Simulation summary

Task: estimate the PBE+D3(BJ) result for PbCdI4 (P3m1) (+2.4% biaxial strain in the (0001) plane) (remark: without LO-TO splitting).
Answer: highest optical phonon frequency at Γ 129 1/cm